DFT results

Ag3CuSe2 (space group Ibam, #72) | DFT (LDA) (remark: doubtful: it includes the strain energy of another functional's geometry) | relative total energy (R32 phase taken as zero) 24.80 meV/atom